DFT results

Crystal & Space group & System & Method & Remark & Log10 of the vacancies per host atom needed to trap half of the H (100 °C) & Log10 of the vacancies per host atom needed to trap half of the H (400 °C) & Log10 of the vacancies per host atom needed to trap half of the H (800 °C) \\
\hline
CMo & P-6m2 & one H atom captured by the C monovacancy & r2SCAN+rVV10 on rescaled r2SCAN geometries & not checked against measurements & -10.3 & -6.0 & -4.0 \\
NiSi & Pnma & one H atom captured by the Si monovacancy & r2SCAN+rVV10 on rescaled r2SCAN geometries & not checked against measurements & -17.9 & -10.1 & -6.4 \\
AlCV$_{2}$ & P6$_{3}$/mmc & one H atom captured by the C monovacancy & PBEsol on rescaled r2SCAN geometries & not checked against measurements & -16.6 & -9.3 & -5.9 \\
AlSc & Pm-3m & one H atom captured by the Sc monovacancy & RPBE on rescaled r2SCAN geometries & not checked against measurements & -1.7 & -1.3 & -1.1 \\
PtAl2 & Fm-3m & H trapped at a vacancy of Pt & RPBE on rescaled r2SCAN geometries & not checked against measurements & -8.3 & -4.8 & -3.2 \\
AlNTi$_{2}$ & P6$_{3}$/mmc & one H atom captured by the Ti monovacancy & r2SCAN meta-GGA & not checked against measurements & -5.6 & -3.3 & -2.1 \\
B$_{2}$Ti & P6/mmm & one H atom captured by the Ti monovacancy & RPBE on rescaled r2SCAN geometries & not checked against measurements & -16.9 & -9.8 & -6.6 \\
Ti2N & P42/mnm & H trapped at a vacancy of Ti & RPBE on rescaled r2SCAN geometries & not checked against measurements & -5.3 & -3.2 & -2.3 \\
NV$_{2}$ & P-31m & one H atom captured by the V monovacancy & r2SCAN meta-GGA & not checked against measurements & -3.6 & -2.4 & -1.8 \\
Nb & Im-3m & H trapped at a vacancy & r2SCAN meta-GGA & not checked against measurements & -5.6 & -3.3 & -2.3 \\
AlIr & Pm-3m & one H atom captured by the Ir monovacancy & RPBE on rescaled r2SCAN geometries & not checked against measurements; the real crystal is probably full of vacancies, unlike this ideal one & -11.4 & -6.5 & -4.3 \\
RuO2 & P42/mnm & H trapped at a vacancy of Ru & RPBE on rescaled r2SCAN geometries & not checked against measurements; run without spin, though r2SCAN would give the crystal moments; it has a very soft mode at the vacancy, so its vibrations are rough & -15.3 & -8.9 & -6.0 \\